With DFT (r2SCAN), we obtain for SrTa3O4 in C2/m, no. 12 a net magnetization of 0.0 μB/atom.
Calculations on NiPd2O3 in Pm with DFT (r2SCAN) yield a net magnetization of 0.0 μB/atom.